First-principles data

According to PBEsol, Ni5Ga2Si(100) surface [I4/mmm, No. 139] (film thickness 9.1 Å) has a surface energy σ of 1.85 J/m².

According to r2SCAN+D3(BJ)-ATM, the (11-20) surface of V4ZnC2S [P-6m2] (4.5 Å film) has a surface energy σ of 2.53 J/m².

According to LDA, Ag4Cu(110) surface [P4/mmm, No. 123] (film thickness 4.0 Å) (remark: doubtful: it includes the strain energy of another functional's geometry) has a surface energy σ of 1.37 J/m².

At the PBEsol level, Sr2Ag2In(100) surface [P4/mbm, No. 127] (film thickness 8.1 Å) (remark: doubtful: this method may have relaxed the cell to another structure than the given one) shows a surface energy σ of 0.69 J/m².

At the PBEsol level, Y3CBi(10-10) surface [P63/mmc, No. 194] (film thickness 5.8 Å) shows a surface energy σ of 0.67 J/m².

At the MS1 level, the (100) surface of Na4GaI5 [C2/m] (6.6 Å film) (remark: doubtful: it includes the strain energy of another functional's geometry) shows a surface energy σ of 0.28 J/m².

At the LDA level, Hf3Au5(110) surface [P4/mmm, No. 123] (film thickness 9.9 Å) (remark: doubtful: it includes the strain energy of another functional's geometry) shows a surface energy σ of 1.88 J/m².

According to vdW-DF2, CaY2Te3(11-20) surface [P-3m1, No. 164] (film thickness 6.5 Å) (remark: doubtful: it includes the strain energy of another functional's geometry) has a surface energy σ of 0.66 J/m².